1. alpha-cristobalite SiO<sub>2</sub> (101) surface carrying 4.9 × 10¹⁴ single silanols/cm², band of the bend of CH bonded to two C and Ir (mixed with the Si-O stretch of OH bonded to Si; the 3rd highest in wavenumber of 5 such; one mode per cell) at the reacting site after the step O-H* + Ir(MeCp)(chd) → O-Ir(chd)* + MeCpH (chd = 1,3-cyclohexadiene), 1.6 nm² surface cell: r2SCAN+rVV10 (remark: not checked against measurements; the product may have lower forms) infrared intensity per cell for polarization perpendicular to the surface 69 km/mol
2. hydroxylated α-Al2O3(0001), with 15.3 bridging OH per nm², band of the C-C stretch of CH bonded to two C and Hf (mixed with the bend of CH bonded to two C and Hf; C-C stretch of CH3 bonded to C; the highest in wavenumber of 4 such; one mode per cell) at the reacting site after the step O-H* + Hf(MeCp)2Me(OMe) → O-Hf(MeCp)2(OMe)* + CH4, 1.4 nm² cell: PBEsol (remark: not checked against measurements; the product may have lower forms; rough, from few k-points) I<sub>IR</sub> per cell (in-plane, x + y) 15 km/mol
3. bare Al(111), band of the Al-Cl stretch of Cl bonded to Al and Mo (mixed with the antisymmetric Mo-Cl stretch of Cl bonded to Al and Mo; Al-Mo stretch of Mo bonded to four Al and four Cl; 3 modes per cell) at the reacting site before the step MoCl4* → MoCl3* + Cl* (earlier: MoCl5 dissociates at its bond to Cl), 1.1 nm² cell: r2SCAN+rVV10 (remark: not checked against measurements) infrared intensity per cell for polarization perpendicular to the surface 11 km/mol
4. otherwise H-terminated Si(001)-2×1, band of the bend of GeH bonded to Ge and two Si (2 modes per cell) at the reacting site after the step SnH4(g) → SnH3* + H* (at the two atoms of one dimer (bare Ge and bare Ge)), 2.4 nm² surface cell: PBEsol (remark: not checked against measurements; the product may have lower forms) infrared intensity per cell for polarization perpendicular to the surface 0.6 km/mol
5. amorphous InGaZnO<sub>4</sub> slab bearing 6.9 OH per square nanometer of surface, band of the bend of OH bonded to Al and In (the lower in wavenumber of 2 such; 2 modes per cell) at the reacting site after the step O-H* + AlMe3 → O-AlMe2* + CH4, 1.2 nm² surface cell: r2SCAN+rVV10 (remark: not checked against measurements; one small patch, and a learned potential made the glass; the product may have lower forms; less sure, as it couples to atoms that were held) infrared intensity per cell for polarization perpendicular to the surface 3.3 km/mol
6. β-Si3N4(0001) with 6.0 NH2 and 6.0 NH per nm², band of the scissor of NH2 bonded to Hf (2 modes per cell) at the reacting site after the step N-Hf(NH2)(NMe2)2* + NH3 → N-Hf(NH2)2(NMe2)* + HNMe2 (earlier: Hf(NMe2)4 binds at N-H and loses NMe2 as HNMe2, then NH3 replaces the grafted group's NMe2 with NH2, releasing HNMe2), 1.5 nm² cell: rev-vdW-DF2 (remark: not checked against measurements; the product may have lower forms) infrared intensity per cell for polarization perpendicular to the surface 21 km/mol
7. bare Ru(0001), band of the C-H stretch of CH3 bonded to N (the 5th highest in wavenumber of 5 such; one mode per cell) at the reacting site after the step Hf(NMe2)4 → Hf(NMe2)3* + NMe2*, 1.0 nm² cell: PBEsol (remark: not checked against measurements; the product may have lower forms) infrared intensity per cell for polarization perpendicular to the surface 0.5 km/mol
8. p(2×2) buckled-dimer reconstruction of clean Ge(100), band of the C-H stretch of CH3 bonded to N (the lower in wavenumber of 2 such; one mode per cell) at the reacting site after the step Hf(NEtMe)4 → Hf(NEtMe)3* + NEtMe*, 1.3 nm² surface cell: r2SCAN+rVV10 (remark: not checked against measurements; the product may have lower forms) infrared intensity per cell for polarization perpendicular to the surface 2.4 km/mol
9. AlN(10-10) with OH and H coadsorbed one per site on all first-layer Al and N atoms respectively, band of the N-H stretch of weakly hydrogen-bonded NH bonded to three Al (2 modes per cell) at the reacting site before the step O-H* + MoO2Cl2 → O-MoO2Cl* + HCl, 0.9 nm² surface cell: PBEsol (remark: not checked against measurements; rough, from few k-points) I<sub>IR</sub> per cell (in-plane, x + y) 310 km/mol
10. bare InP(110), band of the rock of CH3 bonded to N (the lower in wavenumber of 2 such; 3 modes per cell) at the reacting site after the step SiMe3(NMe2) → SiMe3* + NMe2*, 1.5 nm² surface cell: PBEsol (remark: not checked against measurements; the product may have lower forms) infrared intensity per cell for polarization perpendicular to the surface 0.9 km/mol
11. bare GaAs(110), band of the As-Si stretch of Si bonded to As and three C (one mode per cell) at the reacting site after the step SiMe3(NMe2) → SiMe3* + NMe2*, 1.4 nm² surface cell: r2SCAN+rVV10 (remark: not checked against measurements; the product may have lower forms) infrared intensity per cell for polarization perpendicular to the surface 7.8 km/mol
12. Mo(110) bearing 0.5 ML O at threefold hollow sites in a (2×1) arrangement, band of the in-plane vibration of H bonded to three Mo (mixed with the up-and-down vibration of H bonded to three Mo; the higher in wavenumber of 2 such; one mode per cell) at the reacting site after the step H2O → OH* + H* (H2O dissociates at a bond to H), 1.1 nm² surface cell: PBEsol (remark: not checked against measurements; the product may have lower forms) infrared intensity per cell for polarization perpendicular to the surface 0.6 km/mol